DFT results

Crystal; Symmetry; Functional; In4Ga2P3Sb3–In4Ga2As3Sb3 mixing energy (C2 endmembers as reference) [meV per atom]
In4Ga2As2PSb3; #5; LDA; -1.216